Calculated properties

| compound | symmetry | case | theory | remark | formation energy [eV] |
|---|---|---|---|---|---|
| KCu3O2 | R-3m | neutral Cu interstitial, 24-atom cell, from the pure elements | PBE+D3 | doubtful: it includes the strain energy of another functional's geometry | 1.38 |
| Zr2GeSiO8 | I-4 | neutral Ge-on-Zr antisite (site 2 of 2), 24-atom cell, from the pure elements | SevenNet-l3i5 (machine-learned potential) | - | 8.00 |
| platinum(IV) sulfide | P-3m1 | V_S⁰ center, 27-atom simulation cell, S-rich chemical potentials | PET-MAD-S 1.6+D3(BJ) (machine-learned potential) | doubtful: it relaxed to a cell whose proportions differ from the given one's by over 8% | 2.61 |
| MoNbS4 | P-6m2 | H_i⁰ center, supercell size: 24 atoms, reference: pure elements | DFT (LDA) | doubtful: it includes the strain energy of another functional's geometry | -0.79 |
| cubic perovskite rubidium cadmium trifluoride | - | V_Rb⁰ center, supercell size: 40 atoms, reference: pure elements | DFT-PBEsol | - | 5.32 |
| NaRbH2O2 | Pm | Na_Rb⁰ center, supercell size: 48 atoms, reference: pure elements | DFT-r2SCAN | doubtful: it includes the strain energy of another functional's geometry | 0.24 |
| bismuth selenoiodide | Pnma | V_Bi⁰ center, supercell size: 24 atoms, reference: pure elements | SevenNet-l3i5 (machine-learned potential) | doubtful: it includes the strain energy of another functional's geometry | 1.88 |
| WTi9Ge6 | Amm2 | V_Ge⁰ center (site 4 of 4), supercell size: 32 atoms, reference: pure elements | DFT-PBEsol | doubtful: it includes the strain energy of another functional's geometry | 3.88 |
| stannous oxide | - | V_O⁰ center in a sheet, 36-atom simulation cell, O-rich chemical potentials | DFT-PBE | - | 3.95 |
| Ge2SiC | P3m1 | V_Ge⁰ center (next to 3 Ge and 1 Si), supercell size: 32 atoms, reference: pure elements | DFT-PBEsol | doubtful | -1.48 |
| lithium sulphide | Immm | V_Li⁰ center, Li-rich chemical potentials, 24 atoms per supercell, biaxial ε∥ = +3.6% in (110) | r2SCAN+rVV10 | doubtful: it includes the strain energy of another functional's geometry | 3.78 |
| ordered Cd0.5Hg0.5Te | P3m1 | V_Cd⁰ center, supercell size: 36 atoms, reference: pure elements | DFT-PBEsol | - | 2.12 |
| SnGe2SeTe2 | P3m1 | neutral Te interstitial, 24-atom cell, from the pure elements | TPSS | doubtful: it includes the strain energy of another functional's geometry | 3.14 |
| MoNbS2Se2 | P3m1 | V_Se⁰ center (site 1 of 4), supercell size: 36 atoms, reference: pure elements | rev-vdW-DF2 | - | 3.00 |
| 2H-SnS2 | P-3m1 | neutral Sn interstitial, 27-atom cell, S-rich | SevenNet-l3i5+D3(BJ) (machine-learned potential) | - | 2.49 |
| ordered Hf0.6Zr0.4N | C2/m | N_i⁰ center, supercell size: 30 atoms, reference: pure elements | DFT (LDA) | doubtful: it includes the strain energy of another functional's geometry | 1.78 |
| ordered MoSe0.5Te1.5 | P-3m1 | O_i⁰ center, supercell size: 36 atoms, reference: pure elements | rev-vdW-DF2 | - | -1.06 |
| HfTe2 | - | neutral Hf vacancy in a sheet, 36-atom cell, Te-rich | DFT (LDA) | doubtful: it includes the strain energy of another functional's geometry | 2.29 |
| W2Mo2SSe7 | Cm | neutral Li interstitial, 24-atom cell, from the pure elements | PBE+D3(BJ) | - | -0.48 |
| ordered Sn0.5Si0.5O2 | C222_1 | V_Sn⁰ center, supercell size: 24 atoms, reference: pure elements | DFT-r2SCAN | - | 11.26 |
| MoWSeTe3 | P3m1 | Se_W⁰ center, supercell size: 24 atoms, reference: pure elements | DFT-PBE | doubtful: it includes the strain energy of another functional's geometry | 2.16 |
| Al2CuCo | P4/mmm | Cu_Co⁰ center, supercell size: 32 atoms, reference: pure elements | DFT-r2SCAN | doubtful: it includes the strain energy of another functional's geometry | 0.84 |
| Sn3Cu2Au | P-1 | N_i⁰ center, supercell size: 24 atoms, reference: pure elements | MACE-MPA-0 (machine-learned potential) | - | 1.85 |
| double perovskite strontium aluminum tantalate | - | Al_Ta⁰ center, supercell size: 40 atoms, reference: pure elements | LAK | doubtful: it includes the strain energy of another functional's geometry | 5.61 |